Simulation summary

According to binary-encounter-Bethe (BEB) theory on Hartree-Fock orbitals with an ωB97M-V threshold, gaseous SeH(OMe) (name: hydrido(methoxo)selenium) (remark: not checked against measurements) has a peak total electron-impact ionization cross section of 8.53 Å² and an electron energy at the peak of the ionization cross section of 73 eV.